MACE-MPA-0 (machine-learned potential) gives monoclinic Ti₆AsPO (Cm, #8) a volume of 14.1 Å³ per atom.

r2SCAN meta-GGA predicts that tetragonal Sc₂AgGa (P4/mmm, #123) has a volume of 19.3 Å³ per atom.

GGA-PBEsol gives monoclinic GaAlIn₃BP₆ (Cm, #8) a volume of 20.9 Å³ per atom.

GGA-PBEsol gives cubic LuAP (Pm3̄m, #221) a volume of 9.8 Å³ per atom.

r2SCAN meta-GGA gives tetragonal Ru₄IrNiAl₄ (P4mm, #99) a volume of 13.1 Å³ per atom.

r2SCAN meta-GGA gives AgIn4 (I4/m) a volume of 23.9 Å³ per atom.

AM05 predicts that monoclinic SnGe₃SSe₃ (Pm, #6) has a volume of 23.4 Å³ per atom.

PET-OMAD-S (machine-learned potential) gives rhombohedral Sc₄RhPd₂Au (R3̄m, #166) a volume of 17.5 Å³ per atom.

GGA-PBEsol gives orthorhombic Ta₈Pt (Fmmm, #69) a volume of 17.2 Å³ per atom.

MACE-MPA-0 (machine-learned potential) gives tetragonal YNbSi (P4/nmm, #129) a volume of 21.0 Å³ per atom.

r2SCAN meta-GGA gives orthorhombic MnPt₄Zn₃ (Pmmm, #47) a volume of 14.3 Å³ per atom.

rev-vdW-DF2 gives monoclinic In₂Ga₂S₃Se (Cm, #8) a volume of 25.1 Å³ per atom.

r2SCAN meta-GGA predicts that HfZrRe4 (P63mc) has a volume of 17.2 Å³ per atom.

B1WC predicts that MgZn3Se2Te2 (Cmm2) has a volume of 25.9 Å³ per atom.

HSE06+D3 gives monoclinic Ca₄S₃OCl₄ (C2, #5) a volume of 22.8 Å³ per atom.

GGA-PBEsol predicts that orthorhombic Ti₃Ni₄Ge₄ (Immm, #71) has a volume of 13.5 Å³ per atom.